BeZn<sub>4</sub>S<sub>4</sub>Te (space group R3m) by r2SCAN meta-GGA -> m<sub>e</sub>* 0.20 m_0
Pb2HgSn3S6 (space group C2/m) by HSEsol -> m<sub>e</sub>* 0.16 m_0
Cd<sub>2</sub>Zn<sub>2</sub>SSe<sub>3</sub> (space group Amm2) by DFT-LDA -> m<sub>e</sub>* 0.06 m_0
Zn<sub>3</sub>STe<sub>2</sub> (space group Imm2) by GGA-PBEsol -> m<sub>e</sub>* 0.11 m_0
Sr<sub>2</sub>ZrPbO<sub>6</sub> (space group R3) by GGA-PBEsol -> m<sub>e</sub>* 0.50 m_0
SrLa<sub>2</sub>TiO<sub>6</sub> (space group R-3) by r2SCAN+rVV10 (remark: doubtful) -> m<sub>e</sub>* 1.95 m_0
Na<sub>2</sub>LaBiTe<sub>2</sub>S<sub>2</sub> (space group P2/m) by MS2 (remark: doubtful) -> m<sub>e</sub>* 0.24 m_0
CsRbCa<sub>2</sub>P<sub>2</sub> (space group P4mm) by r2SCAN meta-GGA -> m<sub>e</sub>* 0.30 m_0